- structural model 2 of SiO₂ on (110)-oriented Si, O atom (bonded to 2 Si at 1.61 Å with an angle of 123°; 3.5 Å from the defect's centre; 0.4 Å into the amorphous SiO2 from the interface) at a Si dangling bond (backed by three Si, a centre of the Pb family) (charge +1; 2.6 Å into the Si from the interface) in a stack: PBEsol ΔSCF on HSE06 geometries (remark: atoms' shifts narrowly missed their lab check; one small model of the interface) EB − ⟨EB⟩ for O 1s (average taken inside the amorphous SiO₂ without the defect) -0.67 eV, O 1s ΔBE (initial-state part, ref. mean BE inside a-SiO₂ without the defect) 0.29 eV, screening contribution to the O 1s binding-energy shift with respect to the average inside the a-SiO₂ without the defect -0.96 eV